Simulation summary

We ran DFT (PBE) on the (11-20) face of ordered In0.4Ga0.4Al0.2As (space group No. 160) (film thickness 4.2 Å) and found that its E_surf is 0.4 J/m2.
When Bi substituting for Te in W2Se3Te (space group P3m1) (1 in 4) is calculated with PET-OMat-S+D3(BJ) (machine-learned potential), the energy of substitution is 1.1 eV.